shorted parallel-plate capacitor made of (0001)-oriented WZ Al0.75Y0.25N and (111)-oriented, carbon-terminated TaC electrodes, 8 cation monolayers, alloy ordered with zigzag chains of the minor cation, misfit taken up by straining the rocksalt TaC, atomically abrupt interfaces, no domain walls, numbering starts at the interface with negative polarization charge by r²SCAN+rVV10 (remark: not checked against measurements; the electrode is strained by up to 6.2%) => LDOS at EF (cation plane 1) 0.032 per eV per cation, LDOS at EF (cation plane 2) 0.0015 per eV per cation, LDOS at EF (cation plane 3) 0.00012 per eV per cation, LDOS at EF (cation plane 4) 1.8e-05 per eV per cation, LDOS at EF (cation plane 5) 5e-05 per eV per cation, LDOS at EF (cation plane 6) 0.00026 per eV per cation
beta-gallia (space group #12), F_O-Sn_Ga complex, charge state 0, O site with 3 Ga neighbours at 1.84–1.94 Å and Ga site with 6 O neighbours at 1.94–2.07 Å by DFT-r2SCAN (remark: such values missed their lab check) => initial-state O 1s BE shift vs. pristine bulk (one atom at 3.0 Å from the defect center, highest-valued of 3 distinct environments there) 0.34 eV, defect-induced change in the 1s binding energy of one oxygen atom 3.3 Å from the center of the defect (initial-state model, relative to the perfect crystal) 0.02 eV, O 1s BE shift vs. the defect-free crystal in the initial-state approximation (single atom 3.5 Å from the defect centre, 3rd highest in value of 3 environments at this distance) -0.22 eV, initial-state O 1s core-level binding energy shift relative to the pristine crystal for an atom 3.5 Å from the defect center (2nd highest value among 3 inequivalent site types at that distance) -0.13 eV, oxygen 1s initial-state chemical shift in binding energy, referenced to the perfect host and averaged over the 2 atoms in the highest-valued of 3 distinct sets located 3.5 Å from the centre of the defect 0.08 eV, defect-induced change in the 1s binding energy of one oxygen atom 4.2 Å from the center of the defect (initial-state model, relative to the perfect crystal) 0.12 eV
Re at the (10-11)[1-210] symmetric tilt grain boundary in hcp Ru, substituting for Ru 2.3 Å from the boundary plane, one solute atom per 0.66 nm² by DFT-r2SCAN (remark: this method missed its lab check) => solute segregation energy, referenced to a substitutional site in bulk Ru (negative values favour segregation) 0.00 eV
wz-AlN:Mg,Ti with 8.33% Mg and 8.33% Ti as percentages of all cation sites, (0001)-oriented film at +3% epitaxial strain, biaxial, one Al40Mg4Ti4N48 special quasirandom structure, uniform switching through the hexagonal layered (h-BN-type) phase by DFT-r2SCAN (remark: the same calculation in r2SCAN+rVV10 missed its lab check; real films switch at far lower fields) => forward intrinsic coercive field (maximum-slope estimate from the switching path) 16.3 MV/cm, intrinsic coercive field for backward switching, from the steepest slope of the energy path 15.4 MV/cm
fluorinated bixbyite In2O3(111), with 3.4 F per nm², ligand transfer F* + Hacac → acac* + HF, which hands acac to a top In atom (originally bonded to 3 O and 3 F), 1.78 nm² cell by ωB97M-V//r²SCAN+rVV10 (remark: r2SCAN+rVV10 missed its lab check on barriers; a barrierless path may exist; no saddle was found; the barrier may be largely the molecule's release from another site; the ligand ends on another atom; the reagent may bind far more strongly at the surface's O) => Ea from the adsorbed state 0.63 eV
reaction Hf(NH2)Cp2* → HfCp2* + NH2* on Hf/N-terminated HfN(100) by harmonic transition-state theory on r²SCAN+rVV10//rev-vdW-DF2 (remark: the same calculation in rev-vdW-DF2 missed its lab check on barriers) => log10(kf/s⁻¹) at 200 °C -1.0, log10(kf/s⁻¹) at 300 °C 1.5, log10(kf/s⁻¹) at 400 °C 3.2, log10 of the reverse reaction rate per site in s⁻¹ at unit coverages and 300 °C 7.1
hydroxyl-covered monoclinic HfO2(-111) with OH densities of 2.3 nm⁻² (terminal) and 2.3 nm⁻² (bridging), C atom (in C9H16HfN2; bonded to H, 2 C and Hf; one of 5 alike) of the adsorbed product of the step O-Hf(C5H5)(NMe2)2* + O → O-Hf(C5H5)(NMe2)(NMeCH2)* + OH (earlier: HfCp(NMe2)3 binds at O-H and loses NMe2 as HNMe2), adsorbed at an areal density of 0.76/nm² by r²SCAN+rVV10 (remark: the product may have lower forms) => carbon–hydrogen bond length 1.08 Å, shortest C–C bond 1.41 Å, maximum bond distance r_max(C–C) 1.42 Å, carbon–hafnium bond length 2.56 Å, perpendicular height above the outermost heavy atom of the adsorbate-free substrate 2.9 Å
clean Si(001)-(2×1) surface, reaction SiHCl3(g) → SiCl3* + H* (dissociative adsorption) at facing atoms of two dimer rows (bare Si and bare Si), computational cell spanning 2.36 nm^2 by HSE06-D3(BJ)//r²SCAN+rVV10 (remark: not checked against measurements; a bare dimer is flat rather than buckled in some state) => E_ads before reaction (negative = bound) -0.60 eV, reaction energy relative to the separated reactants -2.34 eV
a-InGaO (In:Ga = 1:5), O atom (neighbours Ga at 1.84 Å (which has 4 O), Ga at 1.89 Å (4 O), In at 2.20 Å (5 O); 2.44 Å from the defect) at an O vacancy (charge +2; the missing O was bonded to 3 Ga; nearest metals Ga at 2.1 Å, Ga at 2.6 Å, Ga at 2.7 Å, Ga at 3.1 Å and Ga at 3.4 Å), broadening = 1 eV, energy calibrated to expt. ZnO peak by r²SCAN with a full core hole (remark: such values missed their lab check; a learned potential made the glass; includes a lasting rearrangement of the glass) => X-ray absorption onset E_onset at the O K edge (0.25 Mb criterion) 532.54 eV, center of gravity of the O K-edge absorption from 528 to 548 eV 538.45 eV, E_peak (O K-edge XAS, peak 1 of 3) 533.9 eV, position of the 2nd of 3 oxygen K-edge absorption peaks 536.6 eV, hν at O K-edge XAS peak 3 of 3 547.0 eV
wurtzite GaN (space group P63mc), Fe on Ga's site next to Sc on Ga's site, charge +1, spin 2, about C1 symmetry, nucleus: Ga with 4 N at 1.93 to 2.01 Å, 3.15 Å from the atom with the most spin by DFT-HSE06 => ⁶⁹Ga nuclear quadrupole coupling eQV_zz/h 23.4 MHz, quadrupole asymmetry parameter 0.17, Voronoi spin population of the atom 0.006 electrons, PAW-sphere s spin population of the atom 0.005 electrons, Np↑ − Np↓ in the atom's PAW sphere 0.003 electrons, integrated d spin density inside the atomic PAW sphere -0.004 electrons
a-InGaO (In:Ga = 1:2), Ga atom (neighbours O at 1.82, 1.86 and 1.92 Å; H at 1.57 Å; nearest metal Ga at 3.06 Å; 1.57 Å from the defect) at an O vacancy holding one H (charge -1; as H on metal; the missing O was bonded to 1 In and 2 Ga; nearest metals Ga at 1.8 Å, In at 2.1 Å, Ga at 2.4 Å, In at 3.0 Å and Ga at 3.6 Å) by LAK ΔSCF on r²SCAN geometries (remark: not checked against measurements; a learned potential made the glass; it may ionize in a larger cell; metals trap two of the electrons, and in HSE06 such forms are almost never as stable as charge +1; without the cell's charged background, about 0.2 eV higher per unit of positive charge) => Ga 2p binding energy relative to the average for gallium in the defect-free film -0.21 eV
amorphous In-Ga-Zn-O (In:Ga:Zn = 2:1:2), O atom (of a hydroxyl; neighbours In at 2.12 Å (which has 6 O), In at 2.17 Å (5 O); H at 0.970 Å; 0.97 Å from the defect) at interstitial H (charge -1; as a hydroxyl; nearest metals In at 2.6 Å, In at 2.6 Å, Zn at 2.8 Å, In at 2.9 Å and Zn at 3.1 Å) by r²SCAN ΔSCF (remark: a learned potential made the glass; it may ionize in a larger cell; metals trap two of the electrons, and in HSE06 such forms are almost never as stable as charge +1; without the cell's charged background, about 0.2 eV higher per unit of positive charge) => O 1s binding energy relative to the average for oxygen in the defect-free film 1.38 eV
6-layer MoS2 in AbA BcB CaC BcB CaC BcB stacking, stacking listed bottom to top, anions in uppercase by DFT (LDA) (remark: not checked against measurements) => interlayer distance between the facing atomic planes of layers 1 and 2 from the bottom 2.889 Å, interlayer distance between the facing atomic planes of layers 2 and 3 from the bottom 2.894 Å, interlayer distance between the facing atomic planes of layers 3 and 4 from the bottom 2.898 Å, interlayer distance between the facing atomic planes of layers 4 and 5 from the bottom 2.897 Å, interlayer distance between the facing atomic planes of layers 5 and 6 from the bottom 2.889 Å
theta-aluminium oxide (space group #12), Mg_Al-V_O complex, ground-state structure at each charge state q by DFT-HSE06 (remark: its two charges lie on unlike sites or axes; not checked against measurements) => (+1/-1) charge transition level above the VBM at -1.5% hydrostatic volume change 3.745 eV, (+1/-1) charge transition level above the VBM at +1.5% hydrostatic volume change 3.794 eV, (+1/-1) charge transition level above the VBM at -2% biaxial strain in the (001) plane 3.799 eV, (+1/-1) charge transition level above the VBM at +2% biaxial strain in the (001) plane 3.767 eV, defect level E(+1/-1) − Ev, uniaxially stressed along [100] to -1% strain 3.784 eV, defect level E(+1/-1) − Ev, uniaxially stressed along [100] to +1% strain 3.756 eV
SiF3–OSi(OH)3 + H3O⁺(aq) (Si–O acid hydrolysis, SiO2 cluster model), 2 additional explicit H₂O, etchant at 1 mol L⁻¹, associative reaction path by PBE0-D3(BJ)/SMD//B3LYP-D4 (remark: this method missed its lab check; the change with temperature is unreliable; probably too high, as the hydronium must stay beside the bond) => log10 of the per-bond transition state theory rate in s⁻¹ at 80 °C in 1 M etchant -0.5, log10 of the per-bond transition state theory rate in s⁻¹ at 160 °C in 1 M etchant 0.0
GaAs (gallium(III) arsenide) (space group #216), interstitial O at the core of the 30° Shockley partial dislocation with Ga core atoms, Burgers vector 1/6⟨112⟩, line along ⟨110⟩, glide plane (111), core structure: glide set, with its core atoms paired along the line, one defect per 16.0 Å of line by DFT-r2SCAN (remark: this method missed its lab check in Si) => defect–dislocation binding energy at EF = EV + 0.18 eV, positive for attraction 1.44 eV, defect–dislocation binding energy at EF = EV + 0.88 eV, positive for attraction 1.44 eV
rearranged amorphous Si3N4 with NH2 and NH groups, one impact of a neutral 35 eV Ar atom, incidence ⊥ surface, N 1.12 Å off the incident axis at depth 4.2 Å, Si 0.41 Å off it at depth 5.2 Å, slab T = 0 K, depth from the top host atom (+ below, − above) by r²SCAN molecular dynamics (remark: one trajectory, not a mean; a learned potential made the glass) => E_kin of the projectile at 31.5 fs 27.41 eV, E_kin of the projectile at 37.6 fs 18.22 eV, E_kin of the projectile at 43.1 fs 11.37 eV, E_kin of the projectile at 71.3 fs 4.12 eV, E_kin of the projectile at 126.8 fs 1.67 eV, E_kin of the projectile at 190.9 fs 2.76 eV
4H-silicon carbide, Mo_Si defect, 4H polytype, charge +1, spin 1/2, on the quasi-cubic site of Si, about Cs symmetry, nucleus: Mo with 4 C at 1.97 to 2.01 Å, part of the defect and with the most spin by DD-PBE0 on HSE06 geometries => Voronoi spin population of the atom 0.760 electrons
melt-quenched amorphous InGaZnO4 (quench rate 3 K/ps), O atom (bonded to 2 Ga and 1 Zn; 3.11 Å from the defect) at an O vacancy holding one H (charge -1; as H on metal; the missing O was bonded to 1 In, 1 Ga and 1 Zn; nearest metals Ga at 1.6 Å, In at 1.9 Å, Zn at 1.9 Å, Ga at 3.2 Å and In at 3.5 Å) by DFT-r2SCAN (remark: not checked against measurements; a learned potential made the glass; metals trap two of the electrons, and in HSE06 such forms are almost never as stable as charge +1; includes a lasting rearrangement of the glass; without the cell's charged background, about 0.2 eV higher per unit of positive charge; with the core hole its sign may differ) => initial-state O 1s binding energy relative to the average for oxygen in the defect-free film 0.07 eV, initial-state chemical shift of the O 1s XPS binding energy from the same atom's defect-free value 0.03 eV
L1₂ Al3Sc Σ3 (112)[1-10] symmetric tilt grain boundary with W replacing Al, boundary loaded with 0.61 solute atoms per nm² by DFT-r2SCAN => minimum W-Al distance 2.62 Å, minimum W-Sc distance 3.02 Å, Q_Bader of solute W -2.60 e, extra boundary-normal displacement of the grains compared with the clean boundary (positive = expansion) 0.02 Å
phosphorus vacancy near the interface of HfO2 with the In-terminated (001) surface of InP, interface 1, upper (001) surface of InP, cation-terminated, adjoining HfO2: site 8.0 Å within InP, bonded to 4 In by TASK (remark: one site in one model; one charge is only metastable; not converged with the cell's size; the same calculation in HSE06 missed its lab check) => E(+3/+1) − EV, with EV of InP -0.16 eV, E(+2/+1) − EV, with EV of InP -0.42 eV
rhombohedral antimony tritelluride (space group #166), Li_Sb defect by r²SCAN+rVV10 => Q_Bader(Li), q = -2 0.89 e
oxygen interstitial near the heterointerface of an amorphous Al2O3 film on amorphous SiO2, depth 4.7 Å in a-Al2O3 from interface 1, q = +1: 2 Al and 1 O neighbours, q = -2: 3 Al neighbours, EF = E_VBM(a-Al2O3), referenced to gas-phase O2 by HISS (remark: one site in one model; includes a wider rearrangement of the stack; the defect moves or rebonds away from this site; not converged with the cell's size; its depth differs with its charge; not checked against measurements) => ΔEf, charge state -2 5.47 eV
polar orthorhombic (Pca21) ZrO2 with Ga on 6.25% of the cation sites and compensating vacancies on 1.56% of the O sites, 0% biaxially strained (001) film, disorder represented by a single Zr30Ga2O63 SQS, concerted polarization flip, polar and spacer layers exchanging roles by DFT-r2SCAN (remark: not checked against measurements) => energy barrier for polarization reversal 23.4 meV per formula unit, relative energy of the reversed state (initial state = 0, dopants not redistributed) 18.9 meV per formula unit, Ps along c (ΔP/2) 39.5 μC cm⁻²